DFT results

Formula	Space group	System	Functional	Remark	Result
tetragonal Zr₂NbSi₂	P4/mbm, No. 127	-	r²SCAN+rVV10	-	electronic DOS in a window of about ±0.4 eV centered on the Fermi energy 0.458 states/eV per atom
tetragonal Ca₂Pd₄ZnSb₃	P4̄m2, No. 115	-	SCAN+rVV10	-	electronic DOS in a window of about ±0.4 eV centered on the Fermi energy 0.408 states/eV per atom
orthorhombic Fe₄PtNi₃	Pmma, No. 51	neutral O interstitial, 32-atom supercell	DFT-PBEsol	-	electronic DOS in a window of about ±0.4 eV centered on the Fermi energy 0.896 states/eV per atom; electron spin polarization in an energy window around E_F -23.04 %; net spin magnetisation per cell 50.27 Bohr magnetons; largest on-site spin moment 2.683 Bohr magnetons
NbO-type WN	-	neutral H interstitial, 48-atom supercell	hybrid DFT (HSE06)	-	electronic DOS in a window of about ±0.4 eV centered on the Fermi energy 0.206 states/eV per atom
211 MAX phase Ti₂AlC	-	vanadium-for-Al substitution, on 1 of 8 sublattice sites	r²SCAN+D3(BJ)-ATM	-	electronic DOS in a window of about ±0.4 eV centered on the Fermi energy 0.461 states/eV per atom; electron spin polarization in an energy window around E_F 2.45 %; net spin magnetisation per cell 3.036 Bohr magnetons; largest on-site spin moment 2.217 Bohr magnetons
rhombohedral Ca₂RhPt₃	R3̄m, No. 166	neutral O interstitial, 24-atom supercell	SOGGA	-	electronic DOS in a window of about ±0.4 eV centered on the Fermi energy 0.533 states/eV per atom
triclinic Pd₇Al₃	P1̄, No. 2	-	BEEF-vdW	-	electronic DOS in a window of about ±0.4 eV centered on the Fermi energy 0.306 states/eV per atom
ZrPdAl5	P4/mmm	Ni substituting for Al (11-fold site), 1 in 20	DFT-PBEsol	-	electronic DOS in a window of about ±0.4 eV centered on the Fermi energy 0.326 states/eV per atom
tetragonal LaRh₄Ge₂	P4₂/mnm, No. 136	-	hybrid DFT (HSE06)	-	electronic DOS in a window of about ±0.4 eV centered on the Fermi energy 0.477 states/eV per atom
monoclinic Y₅ScSb₆	C2/m, No. 12	Te-for-Sb substitution (site 2 of 2), on 1 of 18 sublattice sites	r²SCAN+SOC	-	electronic DOS in a window of about ±0.4 eV centered on the Fermi energy 0.163 states/eV per atom
Y5CuTe4	I4/m	Au substituting for Cu, 1 in 4	BEEF-vdW	-	electronic DOS in a window of about ±0.4 eV centered on the Fermi energy 0.585 states/eV per atom
orthorhombic Nb₅WC₂N₄	Imm2, No. 44	-	rev-vdW-DF2	-	electronic DOS in a window of about ±0.4 eV centered on the Fermi energy 0.322 states/eV per atom
tetragonal Mn₃Al₄	I4/mmm, No. 139	Cu-for-Mn substitution (8-fold site), on 1 of 15 sublattice sites	DFT-PBEsol	-	electronic DOS in a window of about ±0.4 eV centered on the Fermi energy 0.708 states/eV per atom; electron spin polarization in an energy window around E_F -21.07 %; net spin magnetisation per cell 2.391 Bohr magnetons; largest on-site spin moment 0.776 Bohr magnetons
tetragonal RuCu₃Zn₄	P4/mmm, No. 123	neutral Ru on the Cu site (site 3 of 3), 32-atom supercell	DFT (r2SCAN)	-	electronic DOS in a window of about ±0.4 eV centered on the Fermi energy 0.369 states/eV per atom
tetragonal TaMo₇	P4/mmm, No. 123	neutral Mo vacancy (site 3 of 4), 32-atom supercell	DFT-PBEsol	-	electronic DOS in a window of about ±0.4 eV centered on the Fermi energy 0.631 states/eV per atom
Ca2Rh4NiB4	Fmmm	Zr substituting for Ca, 1 in 8	TM	-	electronic DOS in a window of about ±0.4 eV centered on the Fermi energy 0.248 states/eV per atom
monoclinic Ba₂Zn₃In₂	C2/m, No. 12	-	HISS	-	electronic DOS in a window of about ±0.4 eV centered on the Fermi energy 0.589 states/eV per atom
tetragonal Zr₂Pd₉Cu	P4/mmm, No. 123	neutral Pd vacancy (site 4 of 4), 24-atom supercell	hybrid DFT (HSE06)	-	electronic DOS in a window of about ±0.4 eV centered on the Fermi energy 0.348 states/eV per atom
Y2Zn5Si	P21/m	Al substituting for Zn (3-fold site), 1 in 20	DFT (r2SCAN)	-	electronic DOS in a window of about ±0.4 eV centered on the Fermi energy 0.308 states/eV per atom
monoclinic Pt₄Bi₃SbSe₄	Cm, No. 8	-	BEEF-vdW	doubtful: the average over energy may be far from the value at the Fermi level itself, and can even change the other way	electronic DOS in a window of about ±0.4 eV centered on the Fermi energy 0.439 states/eV per atom
hexagonal BaGaGe	P6₃/mmc, No. 194	Sr-for-Ba substitution (site 2 of 2), on 1 of 12 sublattice sites	DFT-PBEsol	-	electronic DOS in a window of about ±0.4 eV centered on the Fermi energy 0.455 states/eV per atom
CaLa4Se5	I4/m	-	N12	-	electronic DOS in a window of about ±0.4 eV centered on the Fermi energy 0.833 states/eV per atom
orthorhombic HfZrNb₂Sn₂	Fmm2, No. 42	-	hybrid DFT (HSE06)	-	electronic DOS in a window of about ±0.4 eV centered on the Fermi energy 0.434 states/eV per atom
K3ZnF6	P-1	O substituting for F (site 1 of 3), 1 in 18	DFT-PBEsol	-	electronic DOS in a window of about ±0.4 eV centered on the Fermi energy 0.547 states/eV per atom
monoclinic Mn₃Al₉Ga	Cm, No. 8	dopants close together	HISS	-	electronic DOS in a window of about ±0.4 eV centered on the Fermi energy 0.295 states/eV per atom; electron spin polarization in an energy window around E_F 1.76 %; net spin magnetisation per cell 17.37 Bohr magnetons; largest on-site spin moment 3.403 Bohr magnetons
hexagonal Sc₄As₃Te	P6₃/mmc, No. 194	P-for-As substitution (site 1 of 2), on 1 of 18 sublattice sites	DFT-PBEsol	-	electronic DOS in a window of about ±0.4 eV centered on the Fermi energy 0.289 states/eV per atom
monoclinic Ag₁₀Te₄SeS	C2, No. 5	-	OFR2	-	electronic DOS in a window of about ±0.4 eV centered on the Fermi energy 0.390 states/eV per atom
cubic Hf₂Rh	Fd3̄m, No. 227	-	DFT (r2SCAN)	-	electronic DOS in a window of about ±0.4 eV centered on the Fermi energy 0.813 states/eV per atom
D022 VAl₃	I4/mmm, No. 139	W-for-Al substitution (site 2 of 2), doped with 16.7% tungsten	MS2	-	electronic DOS in a window of about ±0.4 eV centered on the Fermi energy 0.588 states/eV per atom
cubic PdNi₄S₈	F4̄3m, No. 216	-	r²SCAN+rVV10	-	electronic DOS in a window of about ±0.4 eV centered on the Fermi energy 0.426 states/eV per atom
Ag4Al3	R3	-	hybrid DFT (HSE06)	-	electronic DOS in a window of about ±0.4 eV centered on the Fermi energy 0.256 states/eV per atom
Sr5Ga2	C2/c	-	r²SCAN+D3(BJ)	-	electronic DOS in a window of about ±0.4 eV centered on the Fermi energy 0.954 states/eV per atom